Formula, Symmetry, Method, Result
Zr2NbAu, P4/mmm, PET-MAD-S 1.6 (machine-learned potential), atomic volume 20 A^3/atom
K2CaH3F, Immm, HSE06, unit-cell edge length a 4.407 Å; unit-cell edge length b 4.424 Å; c-axis length 14.08 Å; mass density 1.698 g/cm3; mean nearest-neighbor separation 2.363 Å; d_min(H–first shell) 2.204 Å